First-principles data

[r2SCAN on r2SCAN+rVV10 geometries] fluorinated (001)-oriented m-HfO2 slab with 7.6 bridge-bonded F atoms per nm², F atom (in C4F5; bonded to C, and to Hf of the surface) of reacted hexafluorobutadiene (split into C4F5 (on Hf and O) and F (on Hf)), coverage 0.95 per nm² (remark: one of several forms of this termination; the surface is metastable, as it has a lower form; other products may be lower): initial-state Bader charge of F (no core hole) = -0.66 e, Bader atomic charge q(F) in the core-hole final state, hole charge counted = 0.03 e, extra electrons in the adsorbate's Bader volumes with the core hole relative to the ground state (overestimate of charge transfer) = 0.14
[r2SCAN on r2SCAN+rVV10 geometries] bare GaAs(110), F atom (in F3S, which has no bond to the surface; bonded to S; F-S 1.57 Å; one of 2 alike) of reacted SF6 (split into F3S (with no bond to the surface) and 3 × F (on Ga)), coverage 0.74 per nm² (remark: other products may be lower; less sure, as electrons probably drifted into a level that the hole pulls down): Bader atomic charge q(F) in the core-hole final state, hole charge counted = 0.02 e, extra electrons in the adsorbate's Bader volumes with the core hole relative to the ground state (overestimate of charge transfer) = 0.38
[r2SCAN on r2SCAN+rVV10 geometries] hydroxyl-terminated hexagonal La2O3(0001) with a surface OH density of 10.0 nm⁻², F atom (in F5W; bonded to W, and to 2 La of the surface) of the adsorbed product of the step O-H* + WF6 → O-WF5* + HF, coverage 0.83 per nm² (remark: one of several forms of this termination; the surface is metastable, as it has a lower form; the product may have lower forms): initial-state Bader charge of F (no core hole) = -0.76 e
[r2SCAN on r2SCAN+rVV10 geometries] hydroxylated β-Ga2O3(010) surface with 5.8 terminal and 5.8 bridging OH groups per nm², F atom (bonded to Mo; F-Mo 1.83 Å; one of 2 alike) of intact adsorbed MoF6, coverage 0.73 per nm² (remark: at best metastable, as a reacted form is lower; a bond of the surface opens): initial-state Bader charge of F (no core hole) = -0.53 e, range of initial-state F 1s core-level shifts among like atoms (max − min) = 0.19 eV
[r2SCAN on r2SCAN+rVV10 geometries] fluorinated (101) surface of anatase TiO2 carrying 5.2 terminal (singly bonded) and 5.2 bridging F per nm², surface F atom (bonded to Ti, and to Hf of the adsorbate; level with the adsorbate-free surface's top heavy atom) beside intact adsorbed HfCl4, coverage 0.86 per nm²: initial-state Bader charge of F (no core hole) = -0.67 e, Bader atomic charge q(F) in the core-hole final state, hole charge counted = -0.01 e